| compound | symmetry | theory | bulk modulus [GPa] |
|---|---|---|---|
| Li6MgTe4 | P-4m2 | r²SCAN | 29 |